Calculated properties

Calculations on SrMg₂Te₃ (P3̄m1) with HSE06 yield a volume of 29.5 Å³ per atom.
With PBEsol, we obtain for CeZnMg (P6₃/mmc) a formation energy of -0.09 eV per atom.